[WC] Mn2P (I4/mcm): DOS near EF (about ±0.2 eV) = 1.166 states/eV per atom